Simulation summary

Formula & System & Theory & Remark & Result \\
\hline
amorphous Si3N4 with 4.3 NH2 and 4.3 NH per nm² & reaction [C2H3O2]* + TiCl4 → Cl* + [C2H3O2]TiCl3 at a full inhibitor layer of acetic acid (bound by AcOH + NH2* → C2H3O2* + NH3; 4.3 per nm²), less one molecule per cell,, 1.16 nm² cell & r²SCAN+rVV10 & one patch of a glass that a learned potential made; the slab has a lower form & Bader charge of the reacting Si atom at the transition state 3.08 e; Bader charge of the reacting O atom at the transition state -1.30 e; Bader charge of the reacting Ti atom at the transition state 2.12 e; Bader charge of the reacting Cl atom at the transition state -0.69 e \\
α-cristobalite SiO2(101) with 4.9 single silanols per nm² & etch step (*O)2Si(OH)2 + HF(g) → (*O)SiF(OH)2 + *OH (HF breaking the Si-O back bond; once the site has reacted with 1 H2O), 1.63 nm² cell & r²SCAN+rVV10 & charges from the smooth valence density & Bader charge of the reacting Si atom at the transition state 3.24 e; Bader charge of the reacting O atom at the transition state -1.56 e; Bader charge of the reacting F atom at the transition state -0.80 e; Bader charge of the reacting H atom at the transition state 0.69 e \\